Simulation summary

Q: What does DFT (PBEsol) give for monoclinic Nb$_{4}$AsP$_{3}$ in C2 (+2% (010) biaxial strain)?
A: The strain-induced change in total energy is 14.34 meV per atom and the mean in-plane normal stress in the tension-positive convention is 7.268 GPa.

Q: What does SevenNet-l3i5 (machine-learned potential) give for orthorhombic CoNiCu in Imm2 (+1.5% (100) biaxial strain)?
A: The strain-induced change in total energy is 6.452 meV per atom and the mean in-plane normal stress in the tension-positive convention is 6.217 GPa.

Q: What does PET-OMAD-S+D3(BJ) (machine-learned potential) give for monoclinic MgCd$_{4}$O$_{5}$ in Cm (uniaxial strain ε = -1% along [010])?
A: The strain-induced change in total energy is 0.233 meV per atom and the uniaxial stress σ (positive in tension) is -0.513 GPa.

Q: What does PET-OMat-S (machine-learned potential) give for tetragonal KMnP in P4/nmm (+3% (001) biaxial strain) (remark: not the ground state)?
A: The strain-induced change in total energy is 5.736 meV per atom and the mean in-plane normal stress in the tension-positive convention is 1.149 GPa.

Q: What does MACE-MPA-0 (machine-learned potential) give for tetragonal TiMoAl$_{6}$ in P4/mmm (uniaxial strain ε = +1% along [001])?
A: The strain-induced change in total energy is 1.225 meV per atom and the uniaxial stress σ (positive in tension) is 2.594 GPa.

Task: estimate the DFT (PBE) result for CuPt-ordered InGaAs$_{2}$ in R3m (+3.6% (0001) biaxial strain).
Answer: strain-induced change in total energy 22.59 meV per atom and mean in-plane normal stress in the tension-positive convention 3.546 GPa

Q: What does DFT (r2SCAN) give for monoclinic W$_{2}$S$_{3}$Se in Cm (-1% (100) biaxial strain) (remark: doubtful: it includes the strain energy of another functional's geometry)?
A: The strain-induced change in total energy is 10.21 meV per atom.

Task: estimate the SevenNet-l3i5 (machine-learned potential) result for rhombohedral TiWNi$_{3}$Al$_{3}$ in R3m (sheared by +1.2% between the [11$\bar{2}$0] and [0001] axes).
Answer: strain-induced change in total energy 0.232 meV per atom and shear component of the stress tensor 0.460 GPa